Simulation summary

Crystal	Space group	Functional	Remark	Energy of formation [eV/atom]
Hg₂TeS	P1, #1	r2SCAN meta-GGA	doubtful: it includes the strain energy of another functional's geometry	-0.14